Calculated properties

formula; symmetry; functional; result
TaV₂MgO₆; R3, No. 146; r2SCAN; volume per atom 10.7 Å³ per atom
V2CuSi; Ama2; r2SCAN; "density 6.352 g/cm3; mean nearest-neighbour (NN) spacing 2.362 Å; a 4.432 Å; cell length b 6.697 Å; unit-cell parameter c 6.817 Å; average distance from the Si site to its 12 nearest neighbors 2.609 Å"
Mg2SnSiN4; I-4; HSE06; calculated E_gap 3.44 eV
MgHgCdS3; P3m1; LDA; calculated E_gap 0.69 eV